DFT results

Calculations on a surface O atom (bonded to Hf, and to Hf of the adsorbate; accepting an H bond from O; level with the adsorbate-free surface's top heavy atom) beside the adsorbed product of the step O-Hf(C5H5)(NMe2)2* + O3 → O-Hf(NMe2)2(C5H5O3)* (earlier: HfCp(NMe2)3 binds at O-H and loses NMe2 as HNMe2) on HfO2(-111) (monoclinic, hydroxylated, 2.3 terminal OH nm⁻² + 2.3 bridging OH nm⁻²) (surface coverage 0.76 nm⁻²) with r2SCAN+rVV10 (remark: the product may have lower forms) yield an oxygen–hafnium bond length of 2.04 Å, a r(O_surf–Hf_ads) of 1.90 Å and a H···A hydrogen-bond length (accepted from O) of 2.00 Å.